Calculated properties

non-crystalline In–Ga–Zn oxide with [In]:[Ga]:[Zn] = 4:1:1, Zn atom (bonded to 6 O at 2.05 to 2.33 Å), defect-free, quenched sample 1
functional: HSE06 on r2SCAN geometries
remark: such values missed their lab check; a learned potential made the glass
⁶⁷Zn quadrupolar coupling constant C_Q: 10.6 MHz

reaction Ru(dmpd)2* → Ru(CH3C(CH)CHC(CH2)CH3)(dmpd)* + H* on Ru(0001) precovered with 3.8 NH per nm², 1.59 nm² cell, dmpd: 2,4-dimethylpentadienyl
functional: rev-vdW-DF2
remark: this method missed its lab check on clean surfaces' barriers; the barrier may be too low, as DFT didn't follow the whole path
energy barrier for the surface reaction from the adsorbed initial state: 0.27 eV